Al1 C1 Cr1 V1 (10$\bar{1}$0) (No. 164) / r2SCAN / work function 4.41 eV
Mn1 Pt2 Sc1 (112) (No. 139) / r2SCAN / work function 4.15 eV
Al2 C1 (10$\bar{1}$0) (No. 194) / r2SCAN / work function 3.28 eV
Bi5 In5 Sn2 (010) (No. 12) / r2SCAN+rVV10 / work function 3.93 eV
Ge1 Ni1 Sb1 (100) (No. 14), spin-paired calculation / r2SCAN / work function 4.72 eV
Ni1 Pt1 Y3 (100) (No. 11), spin-paired calculation / r2SCAN / work function 3.03 eV
YPd5P (P4/mmm), (001) surface / r2SCAN / work function 5.25 eV
Ni1 Os1 Sb6 (100) (No. 12), spin-paired calculation / r2SCAN+rVV10 / work function 4.53 eV
O1 Si1 Zr3 (132) (No. 63) / r2SCAN+rVV10 / work function 3.54 eV
Ga1 Lu1 Ni1 (210) (No. 62), spin-paired calculation / r2SCAN / work function 3.68 eV
Ag2 In3 (01$\bar{1}$2) (No. 164) / r2SCAN / work function 4.15 eV
Zr3As (P42/n), (310) surface / r2SCAN / work function 3.27 eV
B3 Hf1 Nb1 (131) (No. 63) / r2SCAN / work function 4.19 eV
Fe6GaAl5 (Cmmm), (100) surface / r2SCAN / work function 4.53 eV
Li2 Ni3 Zn4 (10$\bar{1}$3) (No. 164), spin-paired calculation / r2SCAN / work function 4.17 eV
In2 N1 Sr6 (331) (No. 225) / r2SCAN / work function 2.92 eV